First-principles data

formula; symmetry; case; functional; computed energy of the lowest unoccupied state relative to the highest occupied state [eV]
Ga4AlAs4Sb; R3m; neutral Ga vacancy (site 1 of 4), 30-atom cell; DFT (PBEsol); 0.000